Compound; Symmetry; Functional; Electron band mass [m₀]
orthorhombic SrO3; Aea2; r2SCAN+D4; 1.22
Na2Ga2TeSe3; C2; AM05; 0.21